Calculations on rock-salt NaF (Fm-3m, no. 225) with r2SCAN meta-GGA yield a Fröhlich α_e of 4.11, a binding energy of the large electron polaron of 227.4 meV, a Fröhlich polaron coupling constant α_h of valence-band holes of 11.88, a mean LO-phonon energy E_LO of 52 meV, a high-frequency relative permittivity used in polaron modelling of 1.82 and a static dielectric constant used in the polaron calculation of 4.7.